We ran r²SCAN on Ir2PtGe4 (C2/m) and found that its imaginary part of the interband dielectric function at 0.5 eV is 17, its imaginary part of the interband dielectric function at 0.75 eV is 14, its imaginary part of the interband dielectric function at 1 eV is 15, its imaginary part of the interband dielectric function at 1.25 eV is 13, its imaginary part of the interband dielectric function at 1.5 eV is 14 and its imaginary part of the interband dielectric function at 2 eV is 19.
When orthorhombic W3Al intermetallic (Cmmm) is calculated with r²SCAN, the imaginary part of the interband dielectric function at 3 eV is 19 and the imaginary part of the interband dielectric function at 5 eV is 19.
When tetragonal zirconium nickel iridium silicide (Zr2NiIr3Si4) (P-4m2) is calculated with r²SCAN, the imaginary part of the interband dielectric function at 0.5 eV is 59, the imaginary part of the interband dielectric function at 0.75 eV is 38, the imaginary part of the interband dielectric function at 1 eV is 27, the imaginary part of the interband dielectric function at 1.25 eV is 26, the imaginary part of the interband dielectric function at 1.5 eV is 24 and the imaginary part of the interband dielectric function at 2 eV is 17.
When NbNi2Zn (P4/mmm) is calculated with r²SCAN, the imaginary part of the interband dielectric function at 0.5 eV is 58, the imaginary part of the interband dielectric function at 0.75 eV is 49, the imaginary part of the interband dielectric function at 1 eV is 45, the imaginary part of the interband dielectric function at 1.25 eV is 38, the imaginary part of the interband dielectric function at 1.5 eV is 29 and the imaginary part of the interband dielectric function at 2 eV is 21.